{"compound": "InGeTe", "space_group": "R-3m", "system": "two-dimensional (2D) nanosheet, number of layers: 1", "method": "r2SCAN+D3(BJ)", "mean nearest-neighbour (NN) spacing [Å]": 2.658, "thickness t measured between outermost atomic centres [Å]": 8.887, "cell parameter a [Å]": 4.189}
{"compound": "CoHf₂N₂(001) surface", "space_group": "I4/mmm", "system": "film thickness 11.6 Å", "method": "PBEsol", "mean nearest-neighbour (NN) spacing [Å]": 2.049, "separation of the film's two opposite outermost atomic planes [Å]": 9.730, "shortest interatomic distance [Å]": 1.920}
{"compound": "GaIn₅As₂Sb₄(100) surface", "space_group": "C2", "system": "film thickness 6.7 Å", "method": "r2SCAN", "mean nearest-neighbour (NN) spacing [Å]": 2.685, "separation of the film's two opposite outermost atomic planes [Å]": 5.112, "shortest interatomic distance [Å]": 2.590}
{"compound": "MoWS₃Se", "space_group": "Pmn2₁", "system": "two-dimensional (2D) nanosheet, 2-layer slab", "method": "HSE06+D3", "mean nearest-neighbour (NN) spacing [Å]": 2.404, "thickness t measured between outermost atomic centres [Å]": 9.637, "average layer spacing d_avg [Å]": 6.381}
{"compound": "Ag₄Pd₅Mg(110) surface", "space_group": "P4/mmm", "system": "film thickness 6.7 Å", "method": "r2SCAN", "remark": "doubtful: the cells may differ in a second way, such as a distortion that only some of them made, so their differences needn't come from the stated change", "mean nearest-neighbour (NN) spacing [Å]": 2.699, "separation of the film's two opposite outermost atomic planes [Å]": 4.658, "shortest interatomic distance [Å]": 2.582}
{"compound": "YRh2B2C", "system": "(100) film, about 8 Å thick, with Cu for the outermost Rh", "method": "PBEsol", "mean nearest-neighbour (NN) spacing [Å]": 1.846, "thickness t measured between outermost atomic centres [Å]": 5.745, "nearest-neighbor distance between a substituted site and the rest of the film [Å]": 2.124}
{"compound": "In₂Mg₄N(110) surface", "space_group": "I4₁/amd", "system": "film thickness 7.7 Å", "method": "r2SCAN", "mean nearest-neighbour (NN) spacing [Å]": 2.324, "separation of the film's two opposite outermost atomic planes [Å]": 6.521, "shortest interatomic distance [Å]": 1.982}
{"compound": "ZrPdSb₂", "system": "(100) surface slab, about 8 Å thick, orientation given in the ordered crystal's axes, with bismuth in place of the outermost antimony", "method": "PBEsol", "mean nearest-neighbour (NN) spacing [Å]": 2.804, "thickness t measured between outermost atomic centres [Å]": 7.151, "nearest-neighbor distance between a substituted site and the rest of the film [Å]": 2.740}
{"compound": "SnCoMn₂(110) surface", "space_group": "F-43m", "system": "film thickness 6.3 Å", "method": "PBEsol", "mean nearest-neighbour (NN) spacing [Å]": 2.504, "separation of the film's two opposite outermost atomic planes [Å]": 5.047, "shortest interatomic distance [Å]": 2.407}
{"compound": "Sn₄AuPt₂", "system": "(0001) surface slab, about 9 Å thick, orientation given in the ordered crystal's axes, with aluminum in place of the outermost tin", "method": "PBEsol", "mean nearest-neighbour (NN) spacing [Å]": 2.661, "thickness t measured between outermost atomic centres [Å]": 6.553, "nearest-neighbor distance between a substituted site and the rest of the film [Å]": 2.589}
{"compound": "Ni₂CoFe(11-20) surface", "space_group": "P-3m1", "system": "film thickness 4.9 Å", "method": "r2SCAN", "mean nearest-neighbour (NN) spacing [Å]": 2.379, "separation of the film's two opposite outermost atomic planes [Å]": 3.808, "shortest interatomic distance [Å]": 2.360}
{"compound": "Fe₂NbTi₃(110) surface", "space_group": "P4/mmm", "system": "film thickness 8.3 Å", "method": "r2SCAN", "mean nearest-neighbour (NN) spacing [Å]": 2.486, "separation of the film's two opposite outermost atomic planes [Å]": 6.362, "shortest interatomic distance [Å]": 2.330}
{"compound": "Ga₂CuInO₄(11-20) surface", "space_group": "P-6m2", "system": "film thickness 6.0 Å", "method": "PBEsol", "mean nearest-neighbour (NN) spacing [Å]": 1.914, "separation of the film's two opposite outermost atomic planes [Å]": 4.719, "shortest interatomic distance [Å]": 1.828}
{"compound": "TaW5Mo", "space_group": "Fmm2", "system": "(010) surface, 11.2 Å film", "method": "r2SCAN", "mean nearest-neighbour (NN) spacing [Å]": 2.705, "separation of the film's two opposite outermost atomic planes [Å]": 9.252, "shortest interatomic distance [Å]": 2.652}
{"compound": "Ag₃MnSe₄(100) surface", "space_group": "I-42m", "system": "film thickness 8.8 Å", "method": "r2SCAN", "mean nearest-neighbour (NN) spacing [Å]": 2.428, "separation of the film's two opposite outermost atomic planes [Å]": 8.720, "shortest interatomic distance [Å]": 2.267}
{"compound": "ZnAgPO₄(100) surface", "space_group": "I-4", "system": "film thickness 10.2 Å", "method": "HSE06", "mean nearest-neighbour (NN) spacing [Å]": 1.694, "separation of the film's two opposite outermost atomic planes [Å]": 9.750, "shortest interatomic distance [Å]": 1.498}
{"compound": "Au3Sn2Sb", "space_group": "C2/c", "system": "(110) surface, 13.1 Å film", "method": "r2SCAN", "mean nearest-neighbour (NN) spacing [Å]": 2.735, "separation of the film's two opposite outermost atomic planes [Å]": 11.44, "shortest interatomic distance [Å]": 2.653}
{"compound": "NiCo₂Mo₃Si₃(11-20) surface", "space_group": "P3m1", "system": "film thickness 3.8 Å", "method": "r2SCAN", "mean nearest-neighbour (NN) spacing [Å]": 2.262, "separation of the film's two opposite outermost atomic planes [Å]": 3.752, "shortest interatomic distance [Å]": 2.136}
{"compound": "PtSnHfS₆", "space_group": "P312", "system": "two-dimensional (2D) nanosheet, number of layers: 1", "method": "r2SCAN+rVV10", "mean nearest-neighbour (NN) spacing [Å]": 2.439, "thickness t measured between outermost atomic centres [Å]": 2.836, "cell parameter a [Å]": 6.202}
{"compound": "Ni₂PtFe(100) surface", "space_group": "I4/mmm", "system": "film thickness 3.6 Å", "method": "PBEsol", "mean nearest-neighbour (NN) spacing [Å]": 2.426, "separation of the film's two opposite outermost atomic planes [Å]": 1.819, "shortest interatomic distance [Å]": 2.405}
{"compound": "IrPdTe₃(110) surface", "space_group": "Cmc2₁", "system": "film thickness 8.0 Å", "method": "r2SCAN", "mean nearest-neighbour (NN) spacing [Å]": 2.561, "separation of the film's two opposite outermost atomic planes [Å]": 7.173, "shortest interatomic distance [Å]": 2.494}
{"compound": "Pb₂CGe(11-20) surface", "space_group": "R3m", "system": "film thickness 4.0 Å", "method": "PBEsol", "mean nearest-neighbour (NN) spacing [Å]": 2.333, "separation of the film's two opposite outermost atomic planes [Å]": 3.281, "shortest interatomic distance [Å]": 2.190}
{"compound": "Hf₂N₂Se(100) surface", "space_group": "Immm", "system": "film thickness 12.4 Å", "method": "HSE06", "mean nearest-neighbour (NN) spacing [Å]": 2.184, "separation of the film's two opposite outermost atomic planes [Å]": 10.73, "shortest interatomic distance [Å]": 1.948}
{"compound": "MgPt3O8", "space_group": "R-3m", "system": "sheet, 2 layers", "method": "r2SCAN+D3(BJ)", "mean nearest-neighbour (NN) spacing [Å]": 1.993, "thickness t measured between outermost atomic centres [Å]": 6.247, "average layer spacing d_avg [Å]": 4.280}
{"compound": "MoNbSe₄", "space_group": "C2/m", "system": "two-dimensional (2D) nanosheet, 3-layer slab", "method": "r2SCAN+D3(BJ)", "mean nearest-neighbour (NN) spacing [Å]": 2.545, "thickness t measured between outermost atomic centres [Å]": 16.21, "average layer spacing d_avg [Å]": 6.419}
{"compound": "Bi₂LaSb₂(100) surface", "space_group": "Cmcm", "system": "film thickness 4.5 Å", "method": "PBEsol", "mean nearest-neighbour (NN) spacing [Å]": 3.032, "separation of the film's two opposite outermost atomic planes [Å]": 2.605, "shortest interatomic distance [Å]": 2.980}
{"compound": "Zn₅ScMg₄(110) surface", "space_group": "P4/mmm", "system": "film thickness 9.2 Å", "method": "r2SCAN", "mean nearest-neighbour (NN) spacing [Å]": 2.806, "separation of the film's two opposite outermost atomic planes [Å]": 7.429, "shortest interatomic distance [Å]": 2.795}
{"compound": "RuLa(11-20) surface", "space_group": "P6₃/mmc", "system": "film thickness 9.7 Å", "method": "r2SCAN", "mean nearest-neighbour (NN) spacing [Å]": 2.661, "separation of the film's two opposite outermost atomic planes [Å]": 7.394, "shortest interatomic distance [Å]": 2.422}
{"compound": "VNbTa₃(010) surface", "space_group": "C2/m", "system": "film thickness 6.8 Å", "method": "r2SCAN", "mean nearest-neighbour (NN) spacing [Å]": 2.685, "separation of the film's two opposite outermost atomic planes [Å]": 4.617, "shortest interatomic distance [Å]": 2.493}
{"compound": "NbRh5", "space_group": "Cmmm", "system": "(100) surface, 7.7 Å film", "method": "r2SCAN", "mean nearest-neighbour (NN) spacing [Å]": 2.618, "separation of the film's two opposite outermost atomic planes [Å]": 5.662, "shortest interatomic distance [Å]": 2.578}
{"compound": "ordered Cd₀.₈Zn₀.₂O(11-20) surface", "space_group": "R3m", "system": "film thickness 7.0 Å", "method": "PBEsol", "mean nearest-neighbour (NN) spacing [Å]": 2.051, "separation of the film's two opposite outermost atomic planes [Å]": 5.502, "shortest interatomic distance [Å]": 1.853}
{"compound": "rocksalt PbTe(110) surface", "system": "film thickness 6.8 Å", "method": "r2SCAN", "mean nearest-neighbour (NN) spacing [Å]": 3.189, "separation of the film's two opposite outermost atomic planes [Å]": 4.527, "shortest interatomic distance [Å]": 3.144}